{"formula": "Au2PdRb2", "sg": "No. 64", "case": "(010) facet, slab: large", "xc": "RPBE", "remark": "relaxed again to a b axis 7% longer than its try's", "DFT-RPBE adsorption energy E_ads of H [eV]": 0.10, "RPBE adsorption energy of CO [eV]": -0.84, "relative adsorption energy Ead(H) − Ead(CO) at the RPBE level [eV]": 0.93}
{"formula": "strontium nitride bromide", "sg": "No. 166", "xc": "DFT-r2SCAN", "net magnetic moment μ [μ_B/atom]": 0.0}